With r²SCAN+D3(BJ), we obtain for InSiTe3 (#162) (+3% shear strain between [11-20] and [1-100]) an optical transition energy (median) of 3.604 eV, a ΔE vs. the undeformed cell of 2.459 meV per atom and a shear component of the stress tensor of 0.840 GPa.